| Compound | System | Functional | Remark | ¹⁷O quadrupole coupling C_Q (eQV_zz/h) [MHz] |
|---|---|---|---|---|
| a-InGaZnO4 model prepared by cooling at 270 K/ps | O atom (bonded to 1 In, 1 Ga and 2 Zn; to 1 In, 1 Ga and 1 Zn without the defect; 3.09 Å from the defect) at interstitial H (charge -1; as H on metal; nearest metals Ga at 1.6 Å, Ga at 2.0 Å, In at 2.6 Å, Zn at 3.5 Å and Zn at 3.5 Å) | HSE06 on r2SCAN geometries | such values missed their lab check; a learned potential made the glass; usually not the lowest form at this charge | 2.46 |